First-principles data

At the r2SCAN level, a film of largely disordered Al₃Zr on amorphous HfO₂ (remark: a learned potential made the glass; this method failed its lab check) shows an effective work function of the metal on the dielectric of 3.587 eV. According to r2SCAN, a film of Sc₃Ti on amorphous Al₂O₃ (remark: a learned potential made the glass; this method failed a lab check: effective work function on HfO₂) has an effective work function of the metal on the dielectric of 3.435 eV.